At the DFT-r2SCAN level, Lu3Se2S (Immm) (with the lattice vectors of Sc3Se2S) shows an average nearest-neighbor distance ⟨d_NN⟩ of 2.628 angstrom and a Lu-site bond length averaged over the 6 nearest neighbours of 2.701 angstrom.
At the DFT-r2SCAN level, Ba3SrCo2O9 (P-3m1) (with the lattice vectors of Ba3SrIr2O9) shows an average nearest-neighbor distance ⟨d_NN⟩ of 2.081 angstrom and a Co-site bond length averaged over the 6 nearest neighbours of 1.935 angstrom.
At the DFT-HSE06 level, ferroelectric orthorhombic hafnia (uniaxial [001] strain of -2.25%, laterally clamped) shows an average nearest-neighbor distance ⟨d_NN⟩ of 2.054 angstrom, a shortest bond length from O to its first coordination sphere of 2.028 angstrom and a d_max from O to its first coordination shell of 2.214 angstrom.
According to DFT-HSE06, a sheet of GeBiSbSe4 has an average nearest-neighbor distance ⟨d_NN⟩ of 2.718 angstrom, a z_max − z_min of the atomic positions of 10.75 angstrom, a cell length a of 4.006 angstrom, a unit-cell edge length b of 6.965 angstrom and a Se-site bond distance averaged over the first neighbor shell of 2.940 angstrom.
According to DFT-r2SCAN, Zr2CoAu3 (P4mm) (on the lattice of Zr2PdAu3) has an average nearest-neighbor distance ⟨d_NN⟩ of 2.804 angstrom and a Co-site bond length averaged over the 10 nearest neighbours of 2.855 angstrom.
According to DFT-r2SCAN, Ta5Cr3 (P4/mmm) (with the lattice vectors of Ta5Mo3) has an average nearest-neighbor distance ⟨d_NN⟩ of 2.739 angstrom and a Cr-site bond length averaged over the 8 nearest neighbours of 2.751 angstrom.
At the DFT-r2SCAN level, Pb2Ge3C (P3m1) (with the lattice vectors of Sn2Ge3C) shows an average nearest-neighbor distance ⟨d_NN⟩ of 2.268 angstrom and a Pb-site bond distance averaged over the first neighbor shell of 2.544 angstrom.
According to DFT-r2SCAN, Pb2STe (R3m) (biaxially strained by +1% in the (0001) plane, cell otherwise fixed) has an average nearest-neighbor distance ⟨d_NN⟩ of 3.108 angstrom, a shortest bond length from Te to its first coordination sphere of 3.249 angstrom and a d_max from Te to its first coordination shell of 3.258 angstrom.
At the DFT-r2SCAN level, HgZr2Mo (P4/mmm) (on the lattice of MgZr2Mo) shows an average nearest-neighbor distance ⟨d_NN⟩ of 2.941 angstrom and a Hg-site bond length averaged over the 14 nearest neighbours of 3.257 angstrom.
At the DFT-r2SCAN level, PbSn4Se5 (C2/m) (biaxially strained by +2.4% in the (001) plane, cell otherwise fixed) shows an average nearest-neighbor distance ⟨d_NN⟩ of 3.021 angstrom, a shortest bond length from Pb to its first coordination sphere of 3.080 angstrom and a d_max from Pb to its first coordination shell of 3.135 angstrom.
According to DFT-PBEsol, Ir2AgRu4 (Imm2) (with the lattice vectors of Ni2AgRu4) has an average nearest-neighbor distance ⟨d_NN⟩ of 2.606 angstrom and an Ir-site bond length averaged over the 12 nearest neighbours of 2.644 angstrom.
According to DFT-r2SCAN, IrRh3Al12 (Imm2) (sheared by +1.8% between the [100] and [001] axes) has an average nearest-neighbor distance ⟨d_NN⟩ of 2.498 angstrom, a shortest bond length from Rh to its first coordination sphere of 2.442 angstrom and a d_max from Rh to its first coordination shell of 2.833 angstrom.